Calculated properties

formula & space group & system & method & remark & result \\
\hline
H-terminated Si₀.₅Ge₀.₅(100)-(2×1) with one H per dimer atom & - & etch step (*Ge)(*GeH)(*Si)Si(OH) + H2O(g) → (*GeH)(*Si)Si(OH)2 + *GeH (H2O breaking the Si-Ge back bond), central Si, starting bonds to O/Si/Ge/Ge = 1.66/2.36/2.40/2.47 Å, dissociation of the 2.40 Å bond, 1.22 nm² per cell & HSE06-D3(BJ)//r2SCAN+rVV10 with a ωB97M-V cluster correction & not checked against measurements; one random arrangement of the alloy & adsorption energy of the pre-reaction complex (negative if exothermic) -0.47 eV; relative energy of the product (separated reactants = 0) -0.21 eV \\
WF₆ on clean Mo(110) & - & molecular adsorption, coverage 0.89 nm⁻² & r2SCAN+rVV10 & partly dissociated, with a bond stretched by over 18%; at best metastable, as a reacted form is lower in r2SCAN+rVV10 & minimum W-Mo distance between adsorbate W and surface Mo 2.49 angstrom; minimum F-Mo distance between adsorbate F and surface Mo 2.18 angstrom; largest change in tungsten-fluorine bond length on adsorption 0.407 angstrom \\
bare Cu(111) & - & reaction HfI4 → HfI3* + I* at a full inhibitor layer of butanethiol (bound by BuSH → C4H9S* + ½ H2; 6.1 per nm²), 1.48 nm² cell & r2SCAN+rVV10 & an inhibitor lifts off the surface, over an unknown barrier; an unconfirmed saddle; includes a rearrangement of the surface; the inhibitors move aside, over an unknown barrier & interatomic distance between the reacting hafnium and iodine atoms at the transition state 3.54 angstrom; interatomic distance between the reacting iodine and copper atoms at the transition state 3.03 angstrom \\
precursor complex in the gas-phase ligand metathesis of SiH₃N(CH₃)₂ with Al(CH₃)₂Cl giving SiH₂ClN(CH₃)₂ and AlH(CH₃)₂ & - & in the singlet electronic state & PW6B95-D3(BJ)//ωB97X-D3(BJ) & not checked against measurements & relative enthalpy at 298 K (vs. separated reactants) -108.8 kJ mol⁻¹ \\
bare Ru(0001) & - & tetrakis(ethylmethylamido)hafnium adsorbed on a full inhibitor layer of butanal (bound by butanal → C4H7O* + ½ H2; 3.8 per nm²), 1.57 nm² cell & rev-vdW-DF2//r2SCAN+rVV10 & not checked against measurements & energy of molecular adsorption, with negative values meaning bound -0.68 eV \\
a-InGaZnO₄ (cooling rate 270 K/ps) & - & In atom (with a share of the trapped electrons; neighbours O at 2.07, 2.19, 2.19, 2.23 and 2.41 Å; nearest metal In at 2.84 Å; 3.82 Å from the defect) at an O vacancy holding one H (charge -1; as H on metal; the missing O was bonded to 2 In and 1 Zn; nearest metals In at 1.9 Å, In at 2.0 Å, In at 2.6 Å, Ga at 3.2 Å and Ga at 3.3 Å) & LAK ΔSCF on r2SCAN geometries & not checked against measurements; a learned potential made the glass; metals trap two of the electrons, and in HSE06 such forms are almost never as stable as charge +1; includes a lasting rearrangement of the glass; without the cell's charged background, about 0.2 eV higher per unit of positive charge & XPS chemical shift ΔE_b of the In 3d level relative to its mean in the defect-free film -0.59 eV \\
a Si dangling bond (backed by three Si) near the interface of Si2N2O on Si(001) & - & 1.0 Å into the Si from interface 2, total charge 0, reaction: Si• + H2 → Si-H + H & r2SCAN & one path at one site in one model; the released atom ends up bonded, not free; an end point may not be fully relaxed; the same calculation in HSE06 missed its lab check & energy of the initial state with respect to the neutral dangling bond plus free H₂ 0.59 eV; E_TS − E(DB⁰) − E(H₂, gas) 1.39 eV; asymptotic reaction energy (separated reactants to separated products) 1.36 eV \\
amorphous SiO₂ with 4.1×10¹⁴ OH/cm² & - & reaction [C2H3O2]* + Ru(dmpd)2 → dmpd* + [C2H3O2]Ru(dmpd) (Ru(dmpd)2 = bis(2,4-dimethylpentadienyl)ruthenium) at a full inhibitor layer of acetic acid (bound by AcOH + OH* → C2H3O2* + H2O; 3.4 per nm²), less one molecule per cell,, in-plane cell area 1.45 nm², pressure of the gas 10 Pa & transition-state theory on optB88-vdW//r2SCAN+rVV10 & not checked against measurements; a higher saddle may lie on the way; a lower path may exist; a spectator ligand has slipped on or left its metal; from a constrained structure, not a true saddle; one patch of a glass that a learned potential made; the slab has a lower form; with estimated vibrations & log10 of the net rate per site in s⁻¹ at 150 °C, for this reaction in the absence of competing ones -37.3; log10 of the net rate per site in s⁻¹ at 250 °C, for this reaction in the absence of competing ones -30.5; log10 of the net rate per site in s⁻¹ at 350 °C, for this reaction in the absence of competing ones -25.9 \\
gas-phase reaction ReCp(CO)3 → ReCp(CO)2 + CO & - & - & ωB97M-V//PBE0-D3(BJ) in PySCF & not checked against measurements & enthalpy of bond dissociation at 298 K 269.2 kJ mol⁻¹ \\
pseudomorphic Ni/Ta(110) & - & - & RPBE & the same calculation in r2SCAN+rVV10 missed its lab check on wetting & film growth energy per atom for ML 1 with unstrained bulk metal as the reference (negative sign = wetting) -0.43 eV; ΔE per atom for adding monolayer 2 from unstrained bulk metal 0.65 eV; ΔE per atom for adding monolayer 3 from unstrained bulk metal 0.33 eV; surface energy change Δγ at 1 ML, with the film metal referenced to its bulk -0.87 J/m^2; E_b(1 ML) = (E_slab + N E_atom − E_ML/slab)/N 4.56 eV; energy change per atom on swapping the first monolayer with the substrate's outermost layer 0.59 eV \\
isolated Fe⁰–Cd⁰ atom pair & - & putative electronic ground state & scalar-relativistic r2SCAN & - & energy spacing of the two most stable electronic configurations identified at an interatomic distance of 2.6 Å 0.07 eV \\
isolated Sb atom on defective free-standing ML GaSe (one V_Se, upper face) & - & - & r2SCAN+rVV10 & not checked against measurements; may not be converged & through-layer migration barrier for an atom landing on the upper face, relative to its landing site 3.95 eV; out-of-plane diffusion barrier across the sheet from the bottom side, from the landing site 0.71 eV \\
hydroxylated (-111) surface of monoclinic HfO₂ with 2.3 terminal and 2.3 bridging OH groups per nm² & - & adsorbed product of the step O-Hf(NEt2)3* + H2O → O-Hf(NEt2)2(OH)* + HNEt2 (earlier: Hf(NEt2)4 binds at O-H and loses NEt2 as HNEt2), 0.76 nm⁻² coverage & r2SCAN on r2SCAN+rVV10 geometries & the product may have lower forms & ΔE_vac (adsorbate-covered minus adsorbate-free surface) -0.66 eV \\
gas-phase electron-impact dissociative ionization P(SiH₃)₃ + e⁻ → P(SiH₃)₂⁺ (rearranged) + SiH₃ + 2e⁻ & - & - & B2GP-PLYP-D3(BJ)//ωB97X-D3(BJ) & not checked against measurements & thermochemical reaction threshold ΔE(0 K) 10.44 eV \\
vitreous CaMgSi₂O₆ & - & reaction Ca-O + H2O → Ca-OH + H-O of one molecule with one Ca-O bond, at one 2.36 Å bond picked as typical, with the attacked Ca bonded to 6 O, and the leaving O to 1 Si, 1 Mg and 1 Ca at angles of 104° and 129° to the bond & r2SCAN+rVV10 & a learned potential made the glass; the attacked bond doesn't fully break & computed Γ-point band gap of the cell at the transition state 4.27 eV; computed Γ-point band gap of the product supercell 4.25 eV \\
AlH(dmap) adsorbed on Al/Ni-terminated NiAl(110) & - & dmap: 1-dimethylamino-2-propoxide & rev-vdW-DF2 & - & net QTAIM charge on the adsorbate 0.37 e; work function shift on adsorption at 1 adsorbate per 0.94 nm² -1.76 eV; highest harmonic vibrational frequency of the adsorbate 3047 cm-1 \\
missing oxygen atom in amorphous In-Ga oxide with an In-to-Ga atomic ratio of 1:1 & - & independent structural model 4 with 180 atoms & DD-PBE0 & a learned potential made the glass; not checked against measurements; corrected for the glass's own relaxation & depth of the thermodynamic transition level ε(+2/0) below the CBM, using the most stable site for each charge 0.35 eV \\
orthorhombic Rh₂Ta & No. 62 & relaxed using the r2SCAN functional, b the shortest axis and c the longest & r2SCAN + Boltzmann transport with a constant relaxation time & this method missed its lab check on Hall coefficients for a constant mean free path & ordinary Hall coefficient for B ∥ a and ω_cτ ≪ 1 at 295 K (R_H < 0 for electrons) 6.23 ×10⁻¹⁰ m³/C; weak-field ordinary Hall coefficient at 295 K with the magnetic field along the b axis 11.4 ×10⁻¹⁰ m³/C; ordinary weak-field Hall coefficient at 295 K with the field along the c axis (negative for electron-like carriers) 17.5 ×10⁻¹⁰ m³/C; direction-averaged ordinary low-field Hall coefficient R_H at 295 K (negative for electrons) 11.7 ×10⁻¹⁰ m³/C \\
cubic scandia & - & O-vacancy-assisted migration of O-site C, path: the lowest for long-range travel, charge 0 & r2SCAN & a rival form or path lies close; not checked against measurements & pressure derivative of the migration barrier, dE_m/dP 11.7 Å³; strain derivative of the migration barrier for biaxial strain in the (001) plane (tensile positive), minimum over orientations -256 meV/%; strain derivative of the migration barrier for biaxial strain in the (001) plane (tensile positive), maximum over orientations -88 meV/%; (∂E_m/∂ε)_min over orientations, uniaxial stress along [110], tension positive -144 meV/%; max. dE_m/dε over orientations (uniaxial stress ∥ [110], tensile ε > 0) -10 meV/% \\
bixbyite In2O3 & Ia-3 & Cu migration by the interstitial mechanism, path: the lowest for long-range travel, charge +1 & r2SCAN & not checked against measurements & migration energy barrier 0.39 eV; pressure derivative of the migration barrier, dE_m/dP -0.7 Å³; strain derivative of the migration barrier for biaxial strain in the (001) plane (tensile positive), minimum over orientations -2 meV/%; strain derivative of the migration barrier for biaxial strain in the (001) plane (tensile positive), maximum over orientations 22 meV/%; (∂E_m/∂ε)_min over orientations, uniaxial stress along [110], tension positive -20 meV/%; max. dE_m/dε over orientations (uniaxial stress ∥ [110], tensile ε > 0) 34 meV/% \\
gas-phase reaction [PbF2]2 → 2 PbF2 & - & - & a collision-limit estimate on ωB97M-V//PBE0-D3(BJ) & not checked against measurements & log10(k∞,max/s⁻¹) at 200 °C -1.4; log10(k∞,max/s⁻¹) at 300 °C 2.0; log10(k∞,max/s⁻¹) at 400 °C 4.4 \\
zinc-blende GaP & F-43m & interstitial Ti & DD-RSH-CAM & a lower state may be missing; less sure for a partly filled d or f shell; this method missed its lab check & (2+/+) thermodynamic transition level above the valence band edge 0.87 eV; (2+/+) thermodynamic transition level below the conduction band edge 1.44 eV; (+/0) thermodynamic transition level above the valence band edge 2.17 eV; (+/0) thermodynamic transition level below the conduction band edge 0.14 eV \\
CsCl-type ZnRh & - & - & r2SCAN & not checked against measurements & PDOS_Rh-s(E_F)/ΣPDOS(E_F) 6 %; Rh p contribution to the projected density of states at the Fermi level 6 %; percentage Rh d character of the projected density of states at the Fermi level 74 %; PDOS_Zn-s(E_F)/ΣPDOS(E_F) 6 %; Zn p contribution to the projected density of states at the Fermi level 6 %; percentage Zn d character of the projected density of states at the Fermi level 2 % \\
CsCl-type RuAl with a Σ33 (714)[11-2] symmetric tilt grain boundary & - & - & r2SCAN & - & largest interstitial site radius, taken to the nearest atomic centre rather than the atom's surface 2.15 angstrom \\